{"compound": "monoclinic Co1 Li3 Mn1 Ni1 O6", "space_group": "C2", "method": "optB86b-vdW", "total magnetic moment per atom [Bohr magnetons per atom]": 0.08}
{"compound": "BaMn2P2", "space_group": "I4/mmm", "method": "vdW-DF-cx", "total magnetic moment per atom [Bohr magnetons per atom]": 0.56}
{"compound": "Pd", "space_group": "Fm-3m", "method": "RPBE", "total magnetic moment per atom [Bohr magnetons per atom]": 0.30}
{"compound": "Fe2Mo3O8", "space_group": "P63mc", "method": "HSEsol", "remark": "in its own antiferromagnetic order", "total magnetic moment per atom [Bohr magnetons per atom]": 0.00}